## single V atom adsorbed on Mo(110)
r2SCAN+rVV10 results
remark: functionals disagree on its spin
distance to the nearest Mo atom (at its lowest site): 2.47 Å
height above the clean surface's outermost atom (at its lowest site): 1.90 Å
Bader charge (at its lowest site): 0.39 e
magnitude of its Hirshfeld spin moment (at its lowest site): 2.34 μB